First-principles data

Rb2TiBr5 in P4/mmm by GGA-PBEsol -> volume 34.8 Å³/atom
Ba2ZrPbO6 in No. 12 by SevenNet-0 (machine-learned potential) -> volume 15.9 Å³/atom